Calculated properties

C16H15ClN2O6 [P-1] was studied in hybrid DFT (HSE06), where its calculated least direct gap equals 2.55 eV and its calculated band gap with spin-orbit coupling equals 2.42 eV.
Y8Ge3Te4Se [R-3m, rhombohedral] was studied in r2SCAN+rVV10, where its permittivity at 633 nm (ε1) equals 6.7 and its permittivity at 633 nm (ε2) equals 10.
Ba10N5Cl4F [R-3m, rhombohedral] was studied in r2SCAN+rVV10 shifted to the HSE06 gap, where its refractive index at long wavelengths equals 2.17, its electronic permittivity equals 4.72, its refractive index at 589 nm equals 2.36, its birefringence at long wavelengths equals 0.014, its birefringence at 589 nm equals 0.018 and its onset of direct absorption at 1 per μm equals 2.21 eV.
Within DFT (r2SCAN), Sr3Zn3Ga2 [Cmcm] is found to have a mean Bader charge (Sr) of 1.29 e, a mean Bader charge (Zn) of -0.71 e and a mean Bader charge (Ga) of -0.87 e.
Within hybrid DFT (HSE06), KMnCO3F [P-6c2, hexagonal] is found to have a calculated band gap of 5.31 eV.
NaMnCO7P [P21, monoclinic] was studied in r2SCAN+U, where its energy of formation equals -2.02 eV per atom.
FeBi2YO6 [R3, rhombohedral] was studied in r2SCAN+U, where its field gradient Vzz (Y) equals 6.44 ×10²¹ V/m², its field gradient's asymmetry (Y) equals 0.00, its field gradient Vzz (Fe) equals 2.74 ×10²¹ V/m² and its field gradient's asymmetry (Fe) equals 0.00.
Within r2SCAN+rVV10, K3GeTe3 [C2/c, monoclinic] is found to have an elastic constant (C11) of 32.2 GPa, an elastic constant (C12) of 7.5 GPa, an elastic constant (C13) of 10.7 GPa, an elastic constant (C22) of 19.8 GPa, an elastic constant (C23) of 3.1 GPa and an elastic constant (C33) of 30.3 GPa.
In experiments on HfH2 (I4/mmm), the density is 11.4 g/cm³ (tetragonal, 298 K). Within DFT (r2SCAN), epsilon-hafnium(II) hydride is found to have a shear modulus of 24.5 GPa, a Young's modulus of 69.7 GPa, a Poisson ratio of 0.42, a density of 11.6 g/cm³, a hydrostatic bulk modulus of 153 GPa and a universal anisotropy index of 13.
MgPa2Ca3P6 [C2/m, monoclinic] was studied in r2SCAN shifted to the HSE06 gap, where its refractive index at 589 nm (perpendicular to the ab plane) equals 3.94, its refractive index at 589 nm (along b) equals 4.51 and its refractive index at 589 nm (along a) equals 4.64.
Within DFT (r2SCAN), Sc3MgZr4 [P-1] is found to have a reflectance (450 nm) of 55 %, a reflectance (550 nm) of 57 %, a reflectance (633 nm) of 56 % and a reflectance (650 nm) of 56 %.
Within r2SCAN+rVV10, lanthanum platinum bismuthide (LaPtBi) [P63mc, hexagonal] is found to have an electrons per atom (filled shells, Bi 6s) of 1.6, a band centre from the Fermi level (filled shells, Bi 6s) of -11.76 eV, an electrons per atom (filled shells, Bi 6p) of 3.4 and a band centre from the Fermi level (filled shells, Bi 6p) of -3.37 eV.